Computed values

ordered Ba₀.₅Sr₀.₅ZrO₃ (I-42m) was studied in rigid-ion Morse (force field), where its arithmetic mean of the Voigt and Reuss shear moduli equals 97.78 GPa, its VRH Young's modulus equals 243.2 GPa, its C11 equals 252.7 GPa, its C12 equals 99.60 GPa, its C13 equals 87.89 GPa and its C33 equals 387.3 GPa. Within PET-OMat-S (machine-learned potential), YAl3N4 (Cmmm) is found to have an arithmetic mean of the Voigt and Reuss shear moduli of 134.3 GPa, a VRH Young's modulus of 329.8 GPa, a Poisson's ratio (Hill) of 0.228, a longitudinal sound speed in the polycrystalline material of 9.065 km s⁻¹, a polycrystalline shear wave velocity of 5.379 km s⁻¹ and a θD from the mean sound velocity of 820.3 K. ordered Cd₀.₇₅Hg₀.₂₅S (P-43m) was studied in Stillinger-Weber (force field), where its arithmetic mean of the Voigt and Reuss shear moduli equals 36.84 GPa, its VRH Young's modulus equals 92.44 GPa, its E_mix (ref. HgS and CdS, both F-43m) equals 0.048 meV per atom, its Poisson's ratio (Hill) equals 0.255, its longitudinal sound speed in the polycrystalline material equals 4.491 km s⁻¹ and its polycrystalline shear wave velocity equals 2.576 km s⁻¹. MgSiAsP (I2₁2₁2₁) was studied in PET-OMat-S (machine-learned potential), where its arithmetic mean of the Voigt and Reuss shear moduli equals 30.95 GPa, its VRH Young's modulus equals 79.94 GPa, its max. Γ phonon freq. (computed cell) equals 445.2 cm^-1, its E_mix (ref. MgSiP₂ and MgSiAs₂, both I-42d) equals 4.736 meV per atom, its Poisson's ratio (Hill) equals 0.292 and its longitudinal sound speed in the polycrystalline material equals 6.011 km s⁻¹. Within MACE-MPA-0 (machine-learned potential), Al₂FeCo₃ (P-3m1) is found to have an arithmetic mean of the Voigt and Reuss shear moduli of 100.3 GPa, a VRH Young's modulus of 256.2 GPa, a max. Γ phonon freq. (computed cell) of 328.9 cm^-1 and an E_mix (ref. FeCo and AlCo, both Pm-3m) of 21.25 meV per atom. Co₂AlPb₂ (P-3m1) was studied in SevenNet-l3i5 (machine-learned potential), where its arithmetic mean of the Voigt and Reuss shear moduli equals 22.41 GPa, its VRH Young's modulus equals 57.33 GPa, its C11 equals 110.2 GPa, its C12 equals 34.39 GPa, its C13 equals 30.29 GPa and its C33 equals 37.85 GPa. Within PET-OMat-S (machine-learned potential), TiMoN (P3m1) is found to have an arithmetic mean of the Voigt and Reuss shear moduli of 103.0 GPa, a VRH Young's modulus of 267.9 GPa, a C11 of 412.1 GPa, a C12 of 106.8 GPa, a C13 of 147.8 GPa and a C33 of 384.5 GPa. Within PET-OMat-S (machine-learned potential), HfTiN (Cmmm) is found to have an arithmetic mean of the Voigt and Reuss shear moduli of 117.0 GPa and a VRH Young's modulus of 292.2 GPa. Within MACE-MPA-0 (machine-learned potential), GaScAlBN₄ (Aem2) is found to have an arithmetic mean of the Voigt and Reuss shear moduli of 83.99 GPa, a VRH Young's modulus of 218.8 GPa, a max. Γ phonon freq. (computed cell) of 745.4 cm^-1, a Poisson's ratio (Hill) of 0.302, a longitudinal sound speed in the polycrystalline material of 8.360 km s⁻¹ and a polycrystalline shear wave velocity of 4.450 km s⁻¹. La₂Ni₃PdZn₃Ge₃ (P3m1) was studied in PET-OMat-S (machine-learned potential), where its arithmetic mean of the Voigt and Reuss shear moduli equals 39.80 GPa, its VRH Young's modulus equals 104.6 GPa, its max. Γ phonon freq. (computed cell) equals 268.4 cm^-1 and its E_mix (ref. La₂Pd₄Zn₃Ge₃ and La₂Ni₄Zn₃Ge₃, both P6/mmm) equals 9.017 meV per atom. Within SevenNet-0+D3(BJ) (machine-learned potential), NaMo₃S₃ (P6₃/m) is found to have an arithmetic mean of the Voigt and Reuss shear moduli of 18.97 GPa, a VRH Young's modulus of 50.17 GPa, a C11 of 58.79 GPa, a C12 of 38.87 GPa, a C13 of 17.88 GPa and a C33 of 183.5 GPa. Within EAM (force field), NiAl5 (P2/m) is found to have an arithmetic mean of the Voigt and Reuss shear moduli of 36.76 GPa, a VRH Young's modulus of 97.92 GPa, a Poisson's ratio (Hill) of 0.332, a longitudinal sound speed in the polycrystalline material of 6.342 km s⁻¹, a polycrystalline shear wave velocity of 3.181 km s⁻¹ and a θD from the mean sound velocity of 433.1 K. FeCoB (Pbcm) was studied in MACE-MPA-0 (machine-learned potential), where its arithmetic mean of the Voigt and Reuss shear moduli equals 146.1 GPa, its VRH Young's modulus equals 362.8 GPa, its Poisson's ratio (Hill) equals 0.241, its longitudinal sound speed in the polycrystalline material equals 7.354 km s⁻¹, its polycrystalline shear wave velocity equals 4.294 km s⁻¹ and its θD from the mean sound velocity equals 687.5 K. ordered In₀.₆Al₀.₄As (Imm2) was studied in PET-OMAD-S+D3(BJ) (machine-learned potential), where its arithmetic mean of the Voigt and Reuss shear moduli equals 27.54 GPa, its VRH Young's modulus equals 72.25 GPa, its max. Γ phonon freq. (computed cell) equals 352.8 cm^-1, its Poisson's ratio (Hill) equals 0.312, its Vickers hardness HV from an empirical formula equals 4.159 GPa and its longitudinal sound speed in the polycrystalline material equals 4.439 km s⁻¹. zinc metastannate (C2/m) was studied in rigid-ion Morse (force field), where its arithmetic mean of the Voigt and Reuss shear moduli equals 55.36 GPa and its VRH Young's modulus equals 147.8 GPa. Within SevenNet-0 (machine-learned potential), ordered PdSn₀.₅Ge₀.₅ (Pmn2₁) is found to have an arithmetic mean of the Voigt and Reuss shear moduli of 16.29 GPa, a VRH Young's modulus of 46.44 GPa, a Poisson's ratio (Hill) of 0.425, a longitudinal sound speed in the polycrystalline material of 3.701 km s⁻¹, a polycrystalline shear wave velocity of 1.333 km s⁻¹ and a θD from the mean sound velocity of 171.1 K. Within PET-OMat-S+D3(BJ) (machine-learned potential), BiSb₃Se₂Te₄ (Cm) is found to have an arithmetic mean of the Voigt and Reuss shear moduli of 16.26 GPa, a VRH Young's modulus of 40.62 GPa and a Poisson's ratio (Hill) of 0.249. vacancy-ordered double perovskite cesium tin(IV) chloride was studied in SevenNet-0 (machine-learned potential), where its arithmetic mean of the Voigt and Reuss shear moduli equals 2.42 GPa, its VRH Young's modulus equals 6.54 GPa, its C11 equals 9.92 GPa, its C12 equals 5.94 GPa, its C44 equals 2.76 GPa and its Poisson's ratio (Hill) equals 0.350. ordered Ga₀.₃₇₅Al₀.₆₂₅Sb₀.₃₇₅As₀.₆₂₅ (Cm) was studied in PET-OMat-S+D3(BJ) (machine-learned potential), where its arithmetic mean of the Voigt and Reuss shear moduli equals 34.45 GPa, its VRH Young's modulus equals 87.26 GPa, its max. Γ phonon freq. (computed cell) equals 360.1 cm^-1, its E_mix (ref. Ga₃Al₅Sb₈ and Ga₃Al₅As₈, both Cm) equals 29.27 meV per atom, its Poisson's ratio (Hill) equals 0.266 and its Vickers hardness HV from an empirical formula equals 5.203 GPa. Within GGA-PBEsol, ordered Cs₀.₅K₀.₅YCdN₂ (I-42m) is found to have an arithmetic mean of the Voigt and Reuss shear moduli of 16.78 GPa, a VRH Young's modulus of 44.59 GPa, a max. Γ phonon freq. (computed cell) of 539.9 cm^-1, an E_mix (ref. CsYCdN₂ and KYCdN₂, both P-4m2) of 4.735 meV per atom and a Poisson's ratio (Hill) of 0.329. Within PET-OMat-S (machine-learned potential), CaZn₃Pd₂ (Cmmm) is found to have an arithmetic mean of the Voigt and Reuss shear moduli of 37.54 GPa, a VRH Young's modulus of 98.08 GPa, a max. Γ phonon freq. (computed cell) of 233.5 cm^-1, an E_mix (ref. CaPd₅ and CaZn₅, both P6/mmm) of -273.7 meV per atom, a Poisson's ratio (Hill) of 0.306 and a longitudinal sound speed in the polycrystalline material of 4.399 km s⁻¹. Within PET-OMat-S (machine-learned potential), TiVSi₄ (P2/c) is found to have an arithmetic mean of the Voigt and Reuss shear moduli of 118.2 GPa, a VRH Young's modulus of 282.4 GPa, a Poisson's ratio (Hill) of 0.194, a longitudinal sound speed in the polycrystalline material of 8.475 km s⁻¹, a polycrystalline shear wave velocity of 5.220 km s⁻¹ and a θD from the mean sound velocity of 720.7 K. Within MACE-MPA-0 (machine-learned potential), MoCoB (P-62m) is found to have an arithmetic mean of the Voigt and Reuss shear moduli of 134.1 GPa, a VRH Young's modulus of 355.3 GPa, a C11 of 495.4 GPa, a C12 of 215.0 GPa, a C13 of 296.4 GPa and a C33 of 431.3 GPa. Within SevenNet-0 (machine-learned potential), PdNiB (Pmn2₁) is found to have an arithmetic mean of the Voigt and Reuss shear moduli of 20.24 GPa, a VRH Young's modulus of 58.74 GPa, a Poisson's ratio (Hill) of 0.452, a longitudinal sound speed in the polycrystalline material of 5.144 km s⁻¹, a polycrystalline shear wave velocity of 1.530 km s⁻¹ and a θD from the mean sound velocity of 231.6 K. ordered Hf₀.₂₅Zr₀.₂₅Ti₀.₅S₂ (P2) was studied in SevenNet-l3i5 (machine-learned potential), where its arithmetic mean of the Voigt and Reuss shear moduli equals 34.01 GPa, its VRH Young's modulus equals 88.72 GPa, its max. Γ phonon freq. (computed cell) equals 375.3 cm^-1 and its E_mix (ref. ZrTiS₄ and HfTiS₄, both P21212) equals 0.118 meV per atom. Within PET-OMat-S (machine-learned potential), TiCrC₂ (R-3m) is found to have an arithmetic mean of the Voigt and Reuss shear moduli of 166.3 GPa, a VRH Young's modulus of 402.7 GPa, a C11 of 439.8 GPa, a C12 of 116.7 GPa, a C13 of 133.3 GPa and a C33 of 440.6 GPa. Within PET-OMAD-S+D3(BJ) (machine-learned potential), InGaSSe (Cm) is found to have an arithmetic mean of the Voigt and Reuss shear moduli of 20.44 GPa and a VRH Young's modulus of 51.84 GPa. Within GGA-PBE, gallium arsenide is found to have an arithmetic mean of the Voigt and Reuss shear moduli of 40.15 GPa, a VRH Young's modulus of 98.86 GPa, a C11 of 99.64 GPa, a C12 of 42.15 GPa, a C44 of 50.22 GPa and a Poisson's ratio (Hill) of 0.231. In experiments on it, the shear modulus is 46.6 GPa, the Young's modulus is 117 GPa, the C11 is 118 GPa (zincblende), the C12 is 53.2 GPa (zincblende, single crystal, pure), the C44 is 59.44 GPa (zincblende, single crystal, 298 K, adiabatic) and the Poisson's ratio is 0.24. Within MACE-MPA-0 (machine-learned potential), Ti₃NbN₄ (P4/mmm) is found to have an arithmetic mean of the Voigt and Reuss shear moduli of 142.4 GPa, a VRH Young's modulus of 361.8 GPa, a C11 of 447.4 GPa, a C12 of 240.7 GPa, a C13 of 108.7 GPa and a C33 of 553.8 GPa. Within PET-MAD-S 1.6 (machine-learned potential), KNaPdH₄ (I-4m2) is found to have an arithmetic mean of the Voigt and Reuss shear moduli of 9.42 GPa, a VRH Young's modulus of 24.26 GPa, a max. Γ phonon freq. (computed cell) of 1931 cm^-1, an E_mix (ref. Na₂PdH₄ and K₂PdH₄, both I4/mmm) of 25.57 meV per atom, a Poisson's ratio (Hill) of 0.287 and a longitudinal sound speed in the polycrystalline material of 3.527 km s⁻¹. ordered In₀.₈Al₀.₂As (R3m) was studied in GGA-PBE (remark: doubtful), where its arithmetic mean of the Voigt and Reuss shear moduli equals 26.00 GPa, its VRH Young's modulus equals 66.74 GPa, its C11 equals 89.32 GPa, its C12 equals 36.09 GPa, its C13 equals 27.56 GPa and its C33 equals 101.1 GPa. Within PET-MAD-S 1.6 (machine-learned potential), ordered In₀.₅Al₀.₅P₀.₅Sb₀.₅ (Pm) is found to have an arithmetic mean of the Voigt and Reuss shear moduli of 28.12 GPa, a VRH Young's modulus of 72.51 GPa, a max. Γ phonon freq. (computed cell) of 368.7 cm^-1, a Poisson's ratio (Hill) of 0.289, a Vickers hardness HV from an empirical formula of 4.246 GPa and a longitudinal sound speed in the polycrystalline material of 4.599 km s⁻¹.